Simulation summary

formula & symmetry & functional & formation energy from the elements [eV atom⁻¹] \\
\hline
Sr$_{2}$OTe & #129 & GAM & -1.87 \\